Simulation summary

formula & space group & theory & calculated band gap E$_{g}$ [eV] \\
\hline
NiPTe & No. 156 & HSE06 hybrid DFT & 0.0 \\